PBEsol predicts that half-Heusler YNiBi (biaxially strained by +3% in the (001) plane, cell otherwise fixed) (remark: without LO-TO splitting) has a highest Γ-point phonon frequency of 172 cm⁻¹.
PBE gives niobium tungsten oxide (NbW₃O₈) (P2/m) (using the NbTi₃O₈ cell parameters) a mean NN distance of 1.947 Å and a mean bond length between the W site and its 6 nearest neighbours of 1.999 Å.
rVV10 gives Sn₂AsBr (Amm2) a lattice parameter a of 4.327 Å, a b-axis length of 4.385 Å, a lattice parameter c of 12.32 Å, a mass per unit volume of 5.573 g/cc, a mean NN distance of 2.875 Å and a smallest first-neighbour distance of tin of 2.656 Å.
rev-vdW-DF2 gives hafnium platinum selenide (HfPtSe₄) (C2/m) (using the TiPtSe₄ cell parameters) a density of states N(E) averaged over approximately EF ± 0.2 eV of 0.197 states/eV per atom.